Compound	System	Theory	Remark	Solute segregation energy, referenced to a substitutional site in bulk MoSi2 (negative values favour segregation) [eV]
P-for-Si substitution at the (211) twin boundary in C11b MoSi2	substitutional at the most open Si site, one solute per 0.85 nm²	DFT (r2SCAN)	not checked against measurements	0.02